Formula	System	Functional	Bond length between copper and the ligand's carbonyl O [Å]	Cu–O distance to the aqua ligand [Å]
aqueous [Cu(C₅H₇O₂)₂(H₂O)₂] complex	octahedral, doublet, ligand bound by 4 carbonyl O; ligand, in any protonation state: acetylacetonate	B3LYP-D4/C-PCM with no outer waters	1.966	2.551